First-principles data

- Ta-doped 2H-WSe$_{2}$ (P63/mmc) with 2% of W sites substituted (3.2×10²⁰ cm⁻³), layered bulk crystal, periodic neutral dopants, pristine r2SCAN+rVV10 cell, no SOC: LAK on r²SCAN+rVV10 geometries (remark: not checked against measurements) dopant scattering strength for holes 0.22 eV from the band edge at scattering vector 1.16 Å⁻¹, as rms matrix element times cell volume 23 eV Å³
- α-cristobalite SiO$_{2}$(101) surface with a single-silanol density of 4.9 nm⁻², reaction O-HfCl3* + H2Se → O-HfCl2(SeH)* + HCl (co-reactant's ligand exchange; following O-H* + HfCl4 → O-HfCl3* + HCl; the grafted Hf is bonded to one O and one OH of the surface), surface supercell of 1.63 nm²: r²SCAN+rVV10 TS distance between the H and Cl atoms that become bonded 1.41 Å, TS distance between the Hf and Se atoms that become bonded 2.69 Å, d(Se–H) at the TS (bond cleaved) 1.98 Å, d(Hf–Cl) at the TS (bond cleaved) 3.31 Å, lower bound on the imaginary vibrational wavenumber of the transition state 72 1/cm
- InGaZnO$_{4}$ in the amorphous state, O atom (bonded to 1 In and 2 Ga; 3.77 Å from the defect) at an O vacancy (charge +2; the missing O was bonded to 3 In and 1 Ga; nearest metals In at 2.1 Å, Ga at 2.3 Å, In at 2.5 Å, In at 3.0 Å and Ga at 3.3 Å): LAK on r²SCAN geometries (remark: such values missed their lab check; a learned potential made the glass; includes a lasting rearrangement of the glass) ¹⁷O quadrupole coupling C_Q (eQV_zz/h) 4.82 MHz
- Mo (Im$\bar{3}$m), triaxial tension, σ$_{1}$ = σ$_{2}$ = σ$_{3}$: DFT (r2SCAN) frequency of the softest non-translational phonon mode in a small supercell under 4% mean linear strain (negative values denote imaginary modes) 2.54 THz
- β-Si3N4(0001) with 6.0 NH2 and 6.0 NH per nm², band of the umbrella of SiH3 bonded to N (mixed with the antisymmetric deformation of SiH3 bonded to N; one mode per cell) at the reacting site after the step N-H* + SiH3(NiPr2) → N-SiH3* + HNiPr2, 1.5 nm² cell: DFT-PBEsol (remark: not checked against measurements; the product may have lower forms) I$_{IR}$ per cell (E ⊥ surface) 1.2 km/mol
- the aqueous cleavage of the Si-O bond of Si(OSiH3)2(OCH3)-OSiH3 (a cluster model of SiO2) by HF with H3O⁺, 3 further explicit waters, etchant at 1 mol/L, its parts already together, associative path: ωB97M-V/C-PCM//B3LYP-D4 (remark: this method missed its lab check) ΔG of the product complex vs. separated reactants (25 °C) 24.9 kJ/mol
- Si(110) surface with Cl termination, reaction GeH4(g) + Cl* → H* + GeH3Cl(g) (exchange with a surface group; the two bonds swap partners) at a surface Si atom, surface supercell of 1.25 nm²: r²SCAN+rVV10 (remark: not checked against measurements; includes the strain of a crowded layer) binding energy before reaction (negative if bound) -0.16 eV, energy of the separated products relative to the separated reactants -0.19 eV, E$_{rxn}$ with the gaseous product still adsorbed, relative to the separated reactants -0.46 eV, ΔE$_{des}$ of the gaseous product 0.27 eV
- Al-substituted polar orthorhombic HfO$_{2}$ with Al on 6.25% of cation sites and 1.56% of the O sites vacant to compensate it, zero stress, single Hf$_{30}$Al$_{2}$O$_{63}$ SQS, lowest-energy unconstrained switching path found, 32 f.u. reversed: DFT (r2SCAN) (remark: not checked against measurements; may be too low; the saddle is unconfirmed) ΔE$_{sw}$ (switching barrier) 36.9 meV per formula unit
- AlHf (Cmcm), atomic site-swapping disorder, S$_{LRO}$ = 0.75, versus 1 for the ordered crystal and 0 for random site occupancy: DFT-PBEsol (remark: a cell changed shape, which a film might not allow) crystallographic density D$_{x}$ 9.15 g cm⁻³, relative volume difference from the pristine crystal with the same number of sites (uncertain by 0.5 percentage points or more) 0.9 %
- antipolar orthorhombic ZrO$_{2}$ (Pbca) with 6.25 cat.% Gd, 3.12 cat.% Ge and charge-compensating oxygen vacancies (1.56% of O sites), fully relaxed, single Zr$_{29}$Gd$_{2}$GeO$_{63}$ SQS: DFT (r2SCAN) (remark: not checked against measurements; 4f levels left out) calculated VBM–CBM gap (counting any defect levels) 4.1 eV
- cyclo[C(CH(CH$_{2}$)$_{2}$)CCHC(CH$_{3}$)(O)CCH](ads) → cyclo[C(CH(CH)(CH$_{2}$))CCHC(CH$_{3}$)(O)CCH](ads) + H(ads) on Ru(10$\bar{1}$5): r²SCAN+rVV10//rev-vdW-DF2 (remark: not checked against measurements) reaction energy with each species adsorbed separately -0.43 eV
- Al-substituted polar orthorhombic Hf$_{0.5}$Zr$_{0.5}$O$_{2}$ with Al on 6.25% of cation sites and 1.56% of the O sites vacant to compensate it, biaxially strained (-3%) (001) film, single Hf$_{15}$Zr$_{15}$Al$_{2}$O$_{63}$ SQS, coherent polarization reversal through the tetragonal structure: DFT (r2SCAN) (remark: the same calculation in r2SCAN+rVV10 missed its lab check; real films switch at far lower fields) intrinsic E$_{c}$ from the steepest slope of the path (forward) 11.5 MV/cm, intrinsic coercive field for backward switching, from the steepest slope of the energy path 9.7 MV/cm